At the r²SCAN+rVV10 level, Cp2Ru on a clean Ag(111) surface (coverage 0.87 per nm², intact) shows a shortest nonbonded distance from adsorbate C to surface Ag of 2.96 Å.